GGA-PBE run on α-MnTe (P63/mmc, no. 194), -2% equibiaxial strain in (0001) (remark: doubtful) finished: density of states within about 0.2 eV of the Fermi level = 0.091 states/eV per atom